Simulation summary

At the PBE level, the neutral tellurium self-interstitial (Te(i)) in cadmium zinc telluride (CdZnTe2) (P3m1) (supercell size: 36 atoms, reference: pure elements) shows a formation enthalpy of 1.56 eV.

At the PET-OMat-S (machine-learned potential) level, a neutral Cr vacancy in a sheet of GeCrTe3 (30-atom cell, from the pure elements) shows a formation enthalpy of 2.07 eV.

At the SevenNet-0 (machine-learned potential) level, a neutral O vacancy (next to 2 Hf and 1 Ir) in HfRu2IrO8 (Pmmm) (24-atom cell, from the pure elements) shows a formation enthalpy of 3.97 eV.

At the LDA level, a neutral silicon antisite on the tin site (Si(Sn)) in Sn2Si5Ge7 (Imm2) (supercell size: 28 atoms, reference: pure elements) (remark: doubtful: it includes the strain energy of another functional's geometry) shows a formation enthalpy of 0.09 eV.

At the PBEsol level, neutral interstitial carbon (C(i)) in copper (Cu) (supercell size: 27 atoms, reference: pure elements) (remark: doubtful) shows a formation enthalpy of 2.76 eV.

At the PBEsol level, a neutral sulfur vacancy (V(S)) (site 5 of 5) in zinc(II) sulfide (ZnS) (Cm) (supercell of 30 atoms, under zinc-rich conditions) shows a formation enthalpy of 2.05 eV.

According to PBEsol, a neutral indium vacancy (V(In)) in gallium indium nitride (GaInN2) (P3m1) (supercell size: 36 atoms, reference: pure elements) has a formation enthalpy of 6.22 eV.

At the AM05 level, a neutral O vacancy (site 1 of 2) in SrCaAl2O6 (P4/mmm) (30-atom cell, from the pure elements) (remark: doubtful: it includes the strain energy of another functional's geometry) shows a formation enthalpy of 0.08 eV.